Calculated properties

When Rb4HgBi2 [R-3m] is calculated with r2SCAN shifted to the HSE06 gap with spin–orbit coupling, the RI at 589 nm (polarization ⊥ c) is 2.48 and the c-axis refractive index at 589 nm is 4.36. We ran r2SCAN shifted to the HSE06 gap on LiBiMo2O8 [I-4] and found that its RI at 589 nm (polarization ⊥ c) is 2.42 and its c-axis refractive index at 589 nm is 2.30. We ran r2SCAN+rVV10 shifted to the HSE06 gap on C13H7F4N [P21] and found that its nb(589 nm) is 1.57, its refractive index at 589 nm nearly normal to the bc plane is 1.87 and its refractive index at 3° from [001] at a wavelength of 589 nm is 2.30. We ran r2SCAN shifted to the HSE06 gap on VZrAgO5 [C2/c, #15] and found that its refractive index at 589 nm nearly normal to the bc plane is 2.11, its nb(589 nm) is 2.17 and its refractive index at 3° from [001] at a wavelength of 589 nm is 2.22. When Bi2DyK3Se6 [C2/m, #12] is calculated with r2SCAN+rVV10 shifted to the HSE06 gap, the RI (λ = 589 nm, ⊥ ab plane) is 2.76, the n (E ∥ a, λ = 589 nm) is 3.18 and the nb(589 nm) is 3.18. When C18H16N2O2 [P-1, #2] is calculated with r2SCAN+rVV10 shifted to the HSE06 gap, the refractive index at 589 nm for light polarized at 25° to a is 1.71, the RI at 589 nm (vibration direction 36° from b) is 1.84 and the refractive index at 26° from [001] at a wavelength of 589 nm is 2.34. When SrAg2Cs2Br6 [C2/m, #12] is calculated with r2SCAN+rVV10 shifted to the HSE06 gap, the refractive index at 13° from [001] at a wavelength of 589 nm is 1.78, the nb(589 nm) is 1.81 and the refractive index at 589 nm for light polarized at 16° to a is 1.85. We ran r2SCAN+rVV10 shifted to the HSE06 gap on IrNa2H7 [C2/c, #15] and found that its refractive index at 21° from [001] at a wavelength of 589 nm is 1.83, its refractive index at 589 nm for light polarized at 57° to a is 1.84 and its nb(589 nm) is 1.85. When Na3SrEu2Bi3 [Amm2] is calculated with r2SCAN+rVV10 shifted to the HSE06 gap, the n (E ∥ a, λ = 589 nm) is 3.58, the nb(589 nm) is 3.44 and the c-axis refractive index at 589 nm is 3.44. When NpH2Br6 [Pnnm, #58] is calculated with r2SCAN+rVV10 shifted to the HSE06 gap, the n (E ∥ a, λ = 589 nm) is 2.12, the nb(589 nm) is 2.06 and the c-axis refractive index at 589 nm is 1.87. When CrBr2F2 [Cmmm, #65] is calculated with r2SCAN+U+rVV10 shifted to the HSE06 gap, the n (E ∥ a, λ = 589 nm) is 1.70, the nb(589 nm) is 2.28 and the c-axis refractive index at 589 nm is 0.45. We ran r2SCAN+rVV10 shifted to the HSE06 gap on C14H12Br4 [P-1, #2] and found that its refractive index at 589 nm for light polarized at 48° to a is 1.81, its RI at 589 nm (vibration direction 14° from b) is 1.93 and its refractive index at 37° from [001] at a wavelength of 589 nm is 2.32. We ran r2SCAN+rVV10 shifted to the HSE06 gap on Hg2GeTe4 [I-4, #82] and found that its RI at 589 nm (polarization ⊥ c) is 4.16 and its c-axis refractive index at 589 nm is 4.41. We ran r2SCAN shifted to the HSE06 gap with spin–orbit coupling on KPbBr3 [Cmcm] and found that its n (E ∥ a, λ = 589 nm) is 2.18, its nb(589 nm) is 2.15 and its c-axis refractive index at 589 nm is 2.21. We ran r2SCAN+rVV10 shifted to the HSE06 gap on SrRaSe2 [R-3m, #166] and found that its RI at 589 nm (polarization ⊥ c) is 2.29 and its c-axis refractive index at 589 nm is 2.30. When TlK2AsCl6 [R3, #146] is calculated with r2SCAN+rVV10 shifted to the HSE06 gap, the RI at 589 nm (polarization ⊥ c) is 2.12 and the c-axis refractive index at 589 nm is 2.10.